Calculated properties

With MACE-MPA-0 (machine-learned potential), we obtain for Sr2IrInO6 [C2/m] a volume of 14 Å³/atom.